First-principles data

r2SCAN+rVV10 gives a (110)-oriented orthorhombic strontium indium phosphide Sr₃In₂P₄ surface (Pnnm) (terminated by P over In, Sr and P, from the bulk band edges) an ionization potential (IP) of 4.39 eV.

DFT-HSE06 predicts that a (001)-oriented monoclinic ordered Ge₀.₃₁₂₅Si₀.₆₈₇₅ surface (Cm) (terminated by Ge over Ge and Ge, from the bulk band edges) has an ionization potential (IP) of 4.74 eV.